Computed values

Crystal & Symmetry & System & Theory & Remark & Result \\
\hline
Fr$_2$Ca$_3$I$_8$ & C2/m & - & r²SCAN+rVV10 & - & closest Ca–I contact distance 3.09 Å; closest Fr–I contact distance 3.81 Å \\
RuPt2Au & R-3m & - & r2SCAN meta-GGA & - & average volume per atom 15.4 Å3/atom \\
Sr$_2$MgRh$_4$Bi$_3$ & P$\bar{4}$m2 & - & r2SCAN meta-GGA & - & formation energy -0.50 eV atom⁻¹ \\
Ba$_2$PdCu$_2$ & C2/m & - & r2SCAN meta-GGA & - & electronic DOS at the Fermi energy 0.49 per eV per atom \\
C$_{11}$H$_8$N$_2$ & P$\bar{1}$ & - & r²SCAN+rVV10 & - & conduction-band effective mass 4.10 m0 \\
SrSn6Bi2 & C2/m & - & r²SCAN+rVV10 & - & density of states at the Fermi level with spin-orbit coupling 0.32 per eV per atom \\
Y$_2$RuB$_{10}$ & Pbam & 99Ru Mössbauer resonance & r2SCAN meta-GGA & - & isomer shift at Ru nuclei with respect to a metallic Ru absorber -0.04 mm/s; Ru Mössbauer quadrupole coupling constant e²qQ -0.30 mm/s; V$_{zz}$(Ru) -3.89 ×10²¹ V/m²; asymmetry parameter η of the Ru EFG tensor 0.94 \\
YMg$_2$Zn$_{10}$ & Fmmm & - & r2SCAN meta-GGA & - & reflectance at 450 nm 71 %; reflectance at 550 nm 71 %; reflectance at 633 nm 70 %; reflectance at 650 nm 70 % \\
YbFeGe & C2/m & - & r2SCAN meta-GGA & metallic, and in good metals electrons carry most of the heat & K/μ 1.79; speed of sound (longitudinal) 3.24 km/s; transverse speed of sound 1.84 km/s; average elastic wave velocity v$_m$ 2.04 km/s; T$_D$ 226 K; minimum phonon thermal conductivity 0.53 W/m·K \\
BaRhCuZn & R3m & - & r2SCAN meta-GGA & - & reflectance at 450 nm 52 %; reflectance at 550 nm 56 %; reflectance at 633 nm 52 %; reflectance at 650 nm 52 % \\
CaAu3Al7 & R-3c & - & r2SCAN meta-GGA & - & CIE L* 80; CIELAB a* 2; CIELAB yellow-blue coordinate b* -2; colour coordinate C* (CIELAB) 3 \\
K2Nd2PaSe6 & C2/m & - & r²SCAN+rVV10 & - & conduction-band effective mass 1.40 m0 \\
Y$_3$Ni$_2$Ga$_7$ & Cmmm & - & r2SCAN meta-GGA & - & formation energy -0.67 eV atom⁻¹ \\
SrPdCuSbAs & P4/nmm & - & r2SCAN meta-GGA & - & ε″ (interband, 3 eV) 9.3; ε″ (interband, 5 eV) 7.9 \\
Ti$_6$PdN & P$\bar{1}$ & - & r2SCAN meta-GGA & - & elastic stiffness C45 1.2 GPa; elastic stiffness C46 3.1 GPa; elastic stiffness C56 15.8 GPa \\
NH4Cl & P63mc & - & r²SCAN+rVV10 & - & closest N–H contact distance 1.03 Å; closest H–Cl contact distance 2.14 Å \\